First-principles data

monoclinic HfO₂, cobalt interstitial (Coᵢ), net spin moment: 1 μB for charge +2, 2 μB for charge +1 by DD-r²SCAN (remark: a lower electronic state was found; the host also self-traps holes; such barriers missed their lab check, and real ones can be far lower) -> classical barrier for hole capture at charge state +1 (configuration-coordinate diagram) 0.98 eV, activation barrier for capture of a hole at charge +1, Marcus model 0.85 eV